DFT results

ωB97M-V//r²SCAN+rVV10 gives Zr(NMe2)4 adsorbed on amorphous Si3N4 with 4.3 NH2 and 4.3 NH per nm² (adsorbed without dissociation, 0.86/nm²) (remark: not checked against measurements; partly dissociated, with a bond stretched by over 18%; one small patch, and a learned potential made the glass; the surface is metastable, as it has a lower form; a bond of the surface opens) an adsorption energy E_ads (negative = exothermic) of -1.83 eV.
r²SCAN+rVV10 gives SiMeCl3 adsorbed on α-cristobalite SiO2(101) with 2.4 OSiMe3 and 2.4 OH per nm² (adsorbed without dissociation, 0.61/nm²) (remark: not checked against measurements; one of several forms of this termination) an adsorption energy E_ads (negative = exothermic) of -0.42 eV.
HSE06-D3//r²SCAN+rVV10 gives Ti(NMe2)4 adsorbed on Si(111), with one CH3 on each top Si atom (coverage 0.87 per nm², intact) (remark: not checked against measurements) an adsorption energy E_ads (negative = exothermic) of -0.57 eV.
RPA@PBEsol//r²SCAN+rVV10 gives SiH4 on fluorinated β-phase Ga2O3(010) with terminal and bridging F densities of 2.9 and 8.7 nm⁻² (adsorbed without dissociation, 0.73/nm²) (remark: not checked against measurements; the surface is metastable, as it has a lower form) an adsorption energy E_ads (negative = exothermic) of -0.44 eV.
r²SCAN+rVV10//rev-vdW-DF2 gives MoF5 on the (321) surface of molybdenum (remark: the same calculation in rev-vdW-DF2 missed its lab check; some starts fell apart, so it may be short-lived) an E_ads (negative if bound) of -5.25 eV and a formation energy with Mo(s), HF(g) and H2(g) as reference states of -6.10 eV.
HSE06-D3//r²SCAN+rVV10 gives atomic Cl adsorbed on fluorinated monoclinic HfO2(001), with 7.6 bridging F per nm² (surface coverage 0.95 /nm²) (remark: not checked against measurements; one of several forms of this termination; the surface is metastable, as it has a lower form) an adsorption energy E_ads (negative = exothermic) of -1.01 eV and a binding energy relative to ½ Cl2 (negative = more stable than ½ Cl2) of 0.30 eV.
optB88-vdW//rev-vdW-DF2 predicts that RuO3 on C/Ru(0001) at an C precoverage of 3.9 atoms/nm² (1.02 nm² surface supercell) (remark: the same calculation in rev-vdW-DF2 missed its lab check on clean surfaces; the layer rearranges into a higher form than its reference, and a lower one may exist; an adsorbed state may be short-lived; the search may have missed a lower arrangement of the layer) has an E_ads (negative if bound) of -3.86 eV and an adsorption energy relative to that on the clean surface (positive = destabilized) of 1.02 eV.
RPBE predicts that NH3/Ir(111), clean surface (adsorbed without dissociation, 0.98/nm²) (remark: the same calculation in r2SCAN+rVV10 missed its lab check) has an adsorption energy E_ads (negative = exothermic) of -0.73 eV.
RPBE-D3//r²SCAN+rVV10 gives OH on an initially clean (100) surface of MgO (adsorbed without dissociation, 0.71/nm²) (remark: not checked against measurements) an adsorption energy E_ads (negative = exothermic) of -1.13 eV.
RPBE-D3//r²SCAN+rVV10 gives adsorbed SiH4 on the clean p(2×2)-reconstructed Si0.5Ge0.5(100) surface with buckled dimers (adsorbed without dissociation, 0.82/nm²) (remark: the same calculation in r2SCAN+rVV10 missed its lab check; one random arrangement of the alloy) an adsorption energy E_ads (negative = exothermic) of -0.24 eV.
RPA@PBEsol//r²SCAN+rVV10 predicts that HfCl4 adsorbate on a fluorinated anatase TiO2(101) slab with 5.2 nm⁻² terminal F and 5.2 nm⁻² bridging F (adsorbed without dissociation, 0.86/nm²) (remark: not checked against measurements) has an adsorption energy E_ads (negative = exothermic) of -0.42 eV.
rev-vdW-DF2//r²SCAN+rVV10 predicts that EtOH adsorbed on bare α-Al2O3(0001) (adsorbed without dissociation, 0.73/nm²) has an adsorption energy E_ads (negative = exothermic) of -1.59 eV.